[DD-r2SCAN] 3C-SiC (space group F-43m), vanadium (V, which isn't a vacancy) on Si's site, net spin 1 μB at charge 0 and 2 μB at charge -1 (remark: such values missed their lab check): vertical emission energy for radiative electron capture at charge state 0 = 0.09 eV, vertical photoionization energy for electron emission from charge state -1 = 0.83 eV, vertical emission energy for radiative capture of a hole by the defect in charge state -1 = 1.78 eV, vertical photoionisation energy for hole release from charge state 0 = 2.51 eV